Simulation summary

According to DD-r2SCAN, Ca substituting for La (Ca_La) in rhombohedral lanthanum aluminum oxide (R3̄c) (charge-state-specific ground-state geometry) (remark: rough, as the host's stress is far from linear; the supercell may bias an open shell's anisotropy; not checked against measurements) has a dE_f/dε for biaxial strain in the (001) plane, tension positive, q = 0 of 27 meV/%, a strain derivative of the defect formation energy for uniaxial stress along [100] (tensile strain positive), charge state 0, minimum over defect orientations of -20 meV/% and a strain sensitivity of the defect formation energy under [100] uniaxial tensile stress, signed maximum over orientations (q = 0) of 34 meV/%. At the TASK level, interstitial H near the interface of Al2SiO5 on GaN(0001) (3.9 Å into the GaN from interface 1, the Ga face, (0001), of GaN against Al2SiO5, bonded to 1 N at charge +1, bonded to 3 Ga at charge -1) (remark: one site in one model; its depth differs with its charge; the same calculation in HSE06 missed its lab check) shows a (+1/-1) charge transition level above the VBM of GaN of 2.39 eV. According to LAK on r2SCAN geometries, a Zn atom (bonded to 3 O and 1 H; to 4 O without the defect; 1.76 Å from the defect) at an O vacancy with one H 3.9 Å away (charge -1; as H on metal; the missing O was bonded to 1 Ga and 3 Zn; the metals nearest to the vacant site are Zn at 1.5 Å, Zn at 1.6 Å, Zn at 1.8 Å, Zn at 2.0 Å and Zn at 3.3 Å) in amorphous GaZnO_x (Ga/Zn = 1/2) (remark: such values missed their lab check; a learned potential made the glass; metals trap two of the electrons, and in HSE06 such forms are almost never as stable as charge +1) has a ⁶⁷Zn quadrupolar coupling constant C_Q of -24.0 MHz. According to PBEsol on HSE06 geometries, La on Hf's site next to interstitial H in HfZrO4 (Pc) (polar orthorhombic phase, Hf and Zr in alternate (001) planes, charge -1, spin 1/2, about C1 symmetry, nucleus: O with 1 Hf at 2.10 Å, 2 Zr at 2.12 to 2.20 Å and 1 La at 2.50 Å, 2.2 Å from the atom with the most spin) (remark: this charge is never the stable one) has a ¹⁷O A_iso of -3.58 MHz, a ¹⁷O dipolar hyperfine coupling T (A∥ = a_iso + 2T) of -4.73 MHz, an e²qQ/h for ¹⁷O of 1.67 MHz and a Voronoi spin population of the atom of 0.052 electrons. At the r2SCAN+rVV10 level, the band of the bend of GeH bonded to three Ge (2 modes per cell) at the reacting site after the step SiH3CH3(g) → SiH2CH3* + H* (at the two atoms of one dimer (bare Ge and bare Ge)) on clean Ge(001)-2×1 (2.6 nm² cell) (remark: not checked against measurements; the product may have lower forms) shows an absolute IR intensity A per cell (E-field perpendicular to the surface) of 0.4 km/mol. According to PBEsol on r2SCAN geometries, an interstitial Co atom in phosphosilicate glass with P/Si ratio 1/8 (q = -1, midgap Fermi level, mean over the most stable site in each supercell) (remark: not checked against measurements; the glass is a bond-switching model) has a solution energy referenced to bulk Co of 4.49 eV and a solution energy with a gas-phase Co atom as reference of -1.33 eV. At the PBEsol level, the band of the rock of CH3 bonded to Ru and Si (mixed with the rock of CH3 bonded to Si; the highest in wavenumber of 3 such; one mode per cell) at the reacting site after the step SiHMe3 → SiMe3* + H* on pristine Ru(0001) slab (1.0 nm² surface cell) (remark: such values missed their lab check in r2SCAN+rVV10; the product may have lower forms) shows a harmonic wavenumber of 795 cm-1. At the r²SCAN level, Se on O's site in monoclinic ZrO2 (P21/c) (on the O site with 3 Zr neighbours at a mean 2.09 Å, net spin 0 μB at charge +8 and 1 μB at charge +7) (remark: it has rearranged away from the named sites; one charge is never the lowest (negative U); an unsure charge correction; from an extrapolated curve; such barriers missed their lab check, and real ones can be far lower) shows a Marcus barrier for electron capture in charge state +8 of 0.69 eV. According to rev-vdW-DF2, the band of the antisymmetric Hf-N stretch of NH2 bonded to Hf (mixed with the rock of NH2 bonded to Hf; the lower in wavenumber of 2 such; one mode per cell) at the reacting site after the step N-H* + N-Hf(NH2)3* → (N)2Hf(NH2)2* + NH3 (earlier: HfCl4 binds at N-H and loses Cl as HCl, then NH3 replaces the grafted group's Cl with NH2, releasing HCl (three times)) on β-Si₃N₄(0001) surface terminated with 6.0 NH₂ and 6.0 NH per nm² (1.5 nm² surface cell) (remark: such values missed their lab check in r2SCAN+rVV10; the product may have lower forms) has a harmonic wavenumber of 490 cm-1. At the r2SCAN+rVV10//rev-vdW-DF2 level, the reaction CH3OH* → CH3* + OH* on Ir(211) precovered with 1.6 hfac per nm² (1.82 nm² cell, hfac: hexafluoroacetylacetonate) (remark: not checked against measurements) shows a reaction energy at infinite separation of the adsorbed species of -0.71 eV. At the B2GP-PLYP-D3(BJ)//ωB97X-D3(BJ) level, gaseous Hf(NMe2)3(OSiH3) (name: tris(dimethylamido)(siloxo)hafnium) (remark: not checked against measurements) shows a vertical ionisation energy (VIE) of 7.95 eV and an adiabatic IP of 7.13 eV. At the RPBE//r2SCAN+rVV10 level, the reaction Ti(tfac)2* + Htfac(g) → Ti(tfac)3* + H* (on O) (tfac = trifluoroacetylacetonate) at a top Ti atom (originally bonded to 5 O) on (110) face of rutile TiO₂ without adsorbates (1.15 nm² supercell) (remark: not checked against measurements; a state may be metastable; crowded by its periodic images; sensitive to the slab's thickness) shows an energy of reaction for ligand uptake of 0.84 eV. According to PBEsol ΔSCF on HSE06 geometries, an O atom (bonded to 3 La at 2.26 to 2.56 Å; 2.4 Å from the defect's centre; 5.3 Å into the amorphous La2O3 from the interface) at an O vacancy (charge +1; spin moment 1 μB; 3.5 Å into the amorphous La2O3 from the interface) in a stack of a-La₂O₃/a-HfO₂ stack (remark: atoms' shifts narrowly missed their lab check; one small model of the interface) has a contribution of initial-state effects to the oxygen 1s XPS shift compared with the same atom without the defect of 0.18 eV and a core-hole screening contribution to the O 1s shift with respect to the same atom in the absence of the defect of -0.12 eV. According to r2SCAN molecular dynamics, the recoil ejection of Cu from the surface of initially clean Cu(111) with 9.1 O atoms added per nm² (Cu kicked along the outward surface normal with 7.825 eV, bonded by 6 Cu-Cu and 2 Cu-O bonds, 0.75 Å beneath the topmost atom, 0.66 nm² supercell, T = 0 K, single trajectory) (remark: may be off, as the trajectory didn't conserve energy well) has a potential energy gain after 108.06 fs of 5.82 eV, a potential energy gain after 135.06 fs of 5.87 eV and a potential energy gain after 162.06 fs of 5.92 eV. At the r2SCAN on r2SCAN+rVV10 geometries level, intact adsorbed RuCp2 on bare m-HfO₂(001) surface (surface coverage 0.95 nm⁻²) (remark: the surface is metastable, as it has a lower form; a bond of the surface opens) shows a vacuum level with the adsorbate relative to that of the adsorbate-free surface of -1.10 eV. At the rev-vdW-DF2 level, gaseous Yb(C12H26N5)(C5H5)2 (C12H26N5 has SMILES CC(C)N=C(N=C(N(C)C)N(C)C)[N-]C(C)C) (from the crystal structure (P1̄, Z = 2, primitive cell)) shows a permanent electric dipole moment (μ) of 6.31 D, a mean Yb-N bond length of 2.265 Å and a mean Yb-C bond length of 2.614 Å. According to HISS, the H-O pair (Hᵢ–Oᵢ) in bixbyite indium sesquioxide (Ia3̄) (spin state with total moment 1 μB for defect charge +2 and 0 μB for defect charge +1, metastable form of the defect at charge +2) (remark: the pair isn't bound at some charges; the host also self-traps holes; from an extrapolated curve; such barriers missed their lab check, and real ones can be far lower) has an E_b (Marcus), hole capture, q = +1 of 0.14 eV. According to rev-vdW-DF2, the reaction MoH2Cp2* → MoH2(Cp)* + (Cp)* on Mo(110) precovered with 10.3 CO per nm² (supercell area of 1.75 nm²) (remark: the saddle has no imaginary mode on a rigid slab) has a d(Mo–C) at the transition state for the bond being cleaved of 2.51 Å, a net Bader charge of the adsorbate at the transition state of -0.49 e and a ZPE correction to the forward barrier of 0.00 eV. According to r²SCAN, an O atom (bonded to 2 In and 2 Zn; 2.19 Å from the defect) at an O vacancy (charge +2; the missing O was bonded to 1 In and 4 Zn; nearest metals Zn at 2.0 Å, Zn at 2.1 Å, Zn at 2.3 Å, In at 2.4 Å and Zn at 3.0 Å) in amorphous In-Zn oxide (In:Zn = 1:3) (remark: such values missed their lab check; a learned potential made the glass; includes a lasting rearrangement of the glass) has a ¹⁷O quadrupole coupling constant (C_Q) of 1.42 MHz and a η_Q of 0.57. At the RPBE on r2SCAN+rVV10 geometries level, a shorted capacitor of wurtzite AlN (0001) between Pt(111) electrodes (8 cation planes thick, fcc Pt strained to fit the film, abrupt single-domain model, with 1/3 H added for each outermost cation at its top interface, polarized toward the top interface) (remark: the same calculation in HSE06 missed its lab check; an electrode reconstructed) shows an electron injection barrier at the electrode from which the polarization points away of 3.05 eV, an electron SBH at the interface on the head side of the polarization vector of 2.93 eV, a φ_Bp at the interface where P points from the electrode into the film of 1.28 eV and a hole injection barrier at the electrode to which the polarization points of 1.39 eV. According to r²SCAN, substitutional W on the Ta site in amorphous Ta₃₉Al₁₄N₄₇ (mean value over the sites sampled) (remark: a learned potential made the glass) has a Bader effective charge of W, positive for electron loss of 0.86 e, a QTAIM atomic volume of W of 15.6 Å3, a magnetic moment of W of 0.1 μ_B and a distance between W and the closest atom of 2.06 Å. According to r²SCAN, Sb substituting for Zn (Sb_Zn) in cubic Zn₄SeS₃ (P4̄3m) (ordered alloy) has a nearest-neighbour distance d_NN of Sb (neighbour: S), charge +2 of 2.53 Å, a Sb off-site displacement, q = +2 of 0.03 Å, a nearest-neighbour distance d_NN of Sb (neighbour: S), charge -1 of 2.66 Å and a Sb off-site displacement, q = -1 of 0.76 Å. According to r2SCAN+rVV10, magnesium cluster (n = 5) on a bare GaAs(110) substrate (without surface reaction) (remark: this method missed its lab check; the flat form isn't level) has an energy change on going from the flat-lying to the heaped or upright form of 1.47 eV. According to PBEsol on rescaled r2SCAN geometries, interstitial Cl (Clᵢ) diffusion in orthorhombic dinickel silicide (Pnma) (remark: not checked against measurements; the small cell strains the interstitial, raising its energy; the small cell strains the saddle, raising its energy; an unconverged hop may be higher) has an activation energy for migration along [010] neglecting zero-point energy of 0.62 eV and an activation energy for migration parallel to [010] including r2SCAN zero-point energy of 0.61 eV.